Computed values

According to r2SCAN meta-GGA, a C dopant on an O site in m-O2Zr (O site with 3 Zr ligands, mean bond length 2.09 Å, net spin moment 1 μB when the charge is +5 and 0 μB when it is +4, metastable geometry at charge +4) (remark: it has rearranged away from the named sites; one charge is never the lowest (negative U)) has a generalized coordinate change ΔQ, charge states +5/+4 of 2.75 amu^½ Å and a maximum atomic displacement between charge states +5 and +4 of 0.23 Å.
According to r2SCAN meta-GGA, Cl on the Co site at the CSL interface between Si-terminated CoSi2(111) and N-terminated TaN(0001) in the WC structure (solute replacing Co, d = 1.9 Å from the interface plane, solute density 1/0.86 nm⁻², coincidence cell 7:12, twist 10.9°, ε(TaN) = -2.2%, -2.2%) (remark: not checked against measurements; an idealized interface, with no sites tried inside the TaN; a lower structure may exist; the clean interface may be only metastable) has an energy change on moving the solute from a substitutional site in bulk CoSi2 to the segregation site of -1.44 eV.
At the HSE06 on r2SCAN+rVV10 geometries level, m-phase HfO2 (P21/c) containing magnesium at 3.12% and tantalum at 6.25% of all cations (0 GPa, Hf29Ta2MgO64 quasirandom supercell, single configuration) (remark: not checked against measurements) shows an energy referenced to the polar Pca21 structure of -68.1 meV per formula unit.
According to rev-vdW-DF2//r2SCAN+rVV10, the etch step (*O)2Si(OH)2 + HF(g) + HF(g) → (*O)2SiF(OH) + HF(g) + H2O(g) (HF replacing OH, with a second HF as the proton's relay) on hydroxylated α-quartz SiO2(0001) surface with a geminal silanol density of 9.7 OH/nm² (surface unit cell of 1.44 nm²) (remark: not checked against measurements) has a total co-adsorption energy of the two molecules in the initial state, negative for binding of -1.10 eV.
According to harmonic transition-state theory on r2SCAN+rVV10//rev-vdW-DF2, the reaction CH3CH(CH3)OH* → CH3CH(CH3)O* + H* on Rh(111) precovered with 9.9 F per nm² (1.01 nm² cell) (remark: the same calculation in rev-vdW-DF2 missed its lab check on clean surfaces' barriers; the slab's lower magnetic state isn't used; may be too fast, as any rise to the separated fragments isn't counted) has a log10(k_f/s⁻¹) at 200 °C of -4.4, a log10(k_f/s⁻¹) at 300 °C of -1.1 and a log10(k_f/s⁻¹) at 400 °C of 1.2.
According to PBEsol on HSE06 geometries, a Mo dopant on an Al site in α-Al2O3 [#167] (charge +2, spin 1/2, about C1 symmetry, nucleus: Al with 6 O at 1.83 to 2.00 Å, 3.58 Å from the atom with the most spin) (remark: the isotropic part lacks core polarization) has an a_iso(²⁷Al) of 17.0 MHz and a ²⁷Al dipolar hyperfine coupling b (A_∥ = a_iso + 2b) of 1.67 MHz.
According to HSE06 hybrid DFT, Y on Ge's site in diamond-cubic Ge [Fd-3m] (at the measured lattice, charge 0, spin 1/2, about C3v symmetry, nucleus: Ge with 3 Ge at 2.41 to 2.61 Å and 1 Y at 2.69 Å, 3.51 Å from the atom with the most spin, mean of 3 alike) (remark: this charge is never the stable one; probably depends on the cell's size; sensitive to the k-mesh; the isotropic part lacks core polarization) has an isotropic hyperfine coupling A_iso of the ⁷³Ge nucleus of -21.9 MHz and an anisotropic ⁷³Ge hyperfine coupling constant b (A∥ = a + 2b) of -3.03 MHz.
According to HISS, an In dangling bond (backed by two As and two O) with added H near the interface of Al2O3 on In-terminated InAs(001) (1.0 Å inside InAs from interface 1, the cation-terminated top InAs (001) surface capped by Al2O3) (remark: one site in one model; a lower structure may be missing; a form with H as a separate proton is probably lower; not checked against measurements) has a binding energy of H in the p-type limit (E_F at the InAs VBM, free-atom reference, positive if bound) of 0.30 eV and a hydrogen binding energy referenced to the isolated atom (Fermi energy at the center of the InAs bandgap, positive if favorable) of 0.58 eV.